Simulation summary

RPBE//rev-vdW-DF2 gives the bond-breaking step CH₃CH₂I* → CH₃CHI* + hydrogen adatom on ruthenium (0001) with a preadsorbed CO density of 9.8 nm⁻² (supercell area of 1.02 nm²) (remark: an adsorbed state may be short-lived; further bonds break past the saddle) an E_a,rev (from separately adsorbed products) of 0.31 eV.
rev-vdW-DF2 predicts that an ordered monolayer of the alcohol C18H38O (R-OH → RO* + ½ H2, R = octadecyl) on pristine (110) face of RuAl (molecules packed at 3.19 per nm², 2 to a cell) (remark: r2SCAN+rVV10's magnetism here may be an artefact) has a no. of gauche bonds in tails of 0 per cell, a ⟨N_bonds⟩ (molecule–surface) of 3 per molecule, an average length of the bonds between the molecule's oxygen and surface aluminum of 1.98 Å and an average length of the bonds between the molecule's oxygen and surface ruthenium of 2.46 Å.
r²SCAN+rVV10 on rev-vdW-DF2 geometries predicts that an ordered monolayer of the sulfonic acid C6H6O3S (R-SO3H → RSO3* + H*, R = phenyl, H* on a surface anion) on bare GeO₂(110) in the rutile structure (molecules packed at 2.8 per nm², 1 to a cell) (remark: not checked against measurements; sensitive to the slab's thickness) has an energy change per molecule on reaction of the gas with the uncoated surface (negative if energy is released) of -3.00 eV.
RPBE//r²SCAN+rVV10 predicts that the reaction Ga* + 3 F* + 2 H2O(g) → Ga vacancy + GaF(OH)2(g) + 2 HF(g) at a top Ga atom (originally bonded to 5 F) on (011̄2) GaF₃ at the fivefold site (2.01 nm² supercell) (remark: r2SCAN+rVV10 missed its lab check on which materials etch) has an overall energy of reaction per atom etched of 2.69 eV.
PBEsol ΔSCF on r²SCAN+rVV10 geometries gives a C atom (bonded to 3 H and N; one of 8 alike) of intact adsorbed Hf(NMe2)4 on Si₀.₅Ge₀.₅(100) surface with OH bound to the Si atom and H to the Ge atom of each dimer, on alternating sides of the row (adsorbed at an areal density of 0.82/nm²) (remark: its lab check passed, but had no case like this; one random arrangement of the alloy; at best metastable, as a reacted form is lower) a C 1s BE (vs. E_vac of the adsorbate-free surface, one-point calibration to experiment) of 290.36 eV.
r²SCAN+rVV10 predicts that a single In atom adsorbed on bare Ge(100) in the p(2×2) asymmetric-dimer reconstruction (remark: may depend on the cell and k-mesh) has a nearest Ge neighbor distance at the minimum-energy binding site of 2.81 Å, a perpendicular height over the clean surface's highest atom, in the most favorable site of 1.34 Å, a net Bader charge at the lowest-energy adsorption site of 0.43 e and an unsigned Hirshfeld spin moment of the adatom in its ground-state adsorption site of 0.00 Bohr magnetons.
rev-vdW-DF2 predicts that the band of the O-H stretch of weakly hydrogen-bonded OH bonded to Si (one mode per cell) at the reacting site after the step O-H* + SiMe3(NEt2) → O-SiMe2(NEt2)* + CH4 on low-cristobalite SiO₂(101) (single-silanol coverage: 4.9 nm⁻²) (1.6 nm² surface cell) (remark: such values missed their lab check in r2SCAN+rVV10; the product may have lower forms) has a harmonic frequency of 3561 cm-1.
harmonic transition-state theory on r²SCAN+rVV10//rev-vdW-DF2 gives the decomposition of surface-bound HCN to surface-bound CN and hydrogen adatom on Pt(111) (remark: the same calculation in rev-vdW-DF2 missed its lab check on barriers) a log10 k_fwd (s⁻¹) at 200 °C of 5.5, a log10 k_fwd (s⁻¹) at 300 °C of 6.9, a log10 k_fwd (s⁻¹) at 400 °C of 7.9, a log10 of the reverse rate constant in s⁻¹ at 300 °C, per site at unit coverages of 4.3 and a log10 of the reaction probability per gas-surface collision at 300 °C of 0.0.
DFT-PBEsol gives GaSb (space group F-43m) (under a constant hydrostatic tension of 2 GPa, in tension along [100], other stresses relaxed, stress and strain counted from the hydrostatic state) a σ_true at 30% tensile strain of 10.4 GPa.
r²SCAN+rVV10 predicts that a 180° domain wall of (110) orientation in HfO₂ in its polar orthorhombic Pca2_1 structure (polar layers in register, tetragonal pattern unchanged) (remark: not checked against measurements) has a σ_DW of 395.6 mJ/m², an energy barrier for rigid translation of the entire wall by one step, O crossing the cation plane of 780.1 mJ/m² and a change in polarization across the wall, with oxygen crossing the cation plane of 136.1 μC/cm².
DFT (r2SCAN) predicts that the 11 O atoms (those within 4 Å of the defect) at an O vacancy (charge 0; the missing O was bonded to 2 In, 1 Ga and 1 Zn; nearest metals Zn at 1.5 Å, Ga at 1.6 Å, In at 2.7 Å, In at 2.7 Å and Zn at 3.2 Å) in amorphous oxide with a metal composition of In:Ga:Zn = 2:1:2 (remark: not checked against measurements; a learned potential made the glass) has a mean initial-state ΔE_B(O 1s) relative to the same atoms with no defect of 0.00 eV.
DFT (r2SCAN) gives an O atom (bonded to 1 In and 2 Zn; 3.54 Å from the defect) at an O vacancy holding one H (charge -1; as H on metal; the missing O was bonded to 3 Ga; nearest metals Ga at 1.7 Å, Ga at 2.0 Å, Ga at 2.2 Å, Ga at 3.0 Å and Zn at 3.3 Å) in a-InGaZnO₄ obtained at a quenching rate of 3 K ps⁻¹ (remark: not checked against measurements; a learned potential made the glass; metals trap two of the electrons, and in HSE06 such forms are almost never as stable as charge +1; without the cell's charged background, about 0.2 eV higher per unit of positive charge; with the core hole its sign may differ) a ΔE_B(O 1s, initial state) with respect to the pristine-film O average of -0.95 eV and an initial-state O 1s core-level binding energy shift relative to the same atom in the defect-free structure of -0.02 eV.
LAK on r²SCAN geometries gives an O atom (bonded to 4 In; 2.65 Å from the defect) at an O vacancy (charge 0; the missing O was bonded to 2 In and 2 Zn; nearest metals Zn at 1.5 Å, In at 1.9 Å, In at 2.3 Å, Zn at 2.3 Å and Zn at 3.5 Å) in amorphous oxide with a metal composition of In:Ga:Zn = 3:1:1 (remark: such values missed their lab check; a learned potential made the glass; it may ionize in a larger cell) a C_Q(¹⁷O) of 3.22 MHz.
r²SCAN+rVV10 predicts that an α-In₂Se₃-structured AlGaSe₂Te monolayer ordered Se-Al-Te-Ga-Se from its bottom face (the polar form is the one with its fourfold metal below, in a form with sixfold metals and the middle anion off-centre, on its own relaxed lattice) (remark: not checked against measurements; rough, as the gap is nearly or fully closed; the gap closes away from the polar form, so it's sensitive to the k-mesh; the polar form is unstable) has an E − E_polar of -137.24 meV per 5-atom cell.
HSE06-D3(BJ)//r²SCAN+rVV10 predicts that the reaction NH3(g) + C2H5* → NH2* + C2H6(g) (exchange with a surface group; the molecule's H atom bonds to the surface group's C atom, and the rest of the molecule stays on the surface) at a surface In atom on otherwise clean InN(112̄0) surface (H bonded to a neighbouring N, A = 1.40 nm² per cell) (remark: not checked against measurements; the barrier may be largely the molecule's release from another site) has a surface reaction barrier from the adsorbed reactant, E_act of 1.85 eV, a ΔE_TS with reactants at infinite separation as reference of 0.20 eV and a ΔE‡_rev (adsorbed products) of 0.45 eV.
DFT (r2SCAN) gives vacancy-mediated migration of Mn in VN (space group #187) (V-site substitutional–vacancy pair, vacancy also on the V site) (remark: not checked against measurements; activation energies built on it missed their lab check) a migration energy in the (001) plane of 2.36 eV, an upper bound on the 3D migration barrier of 2.67 eV and an energy of the highest solute–vacancy exchange transition state above the lowest-energy solute–vacancy pair of 1.73 eV.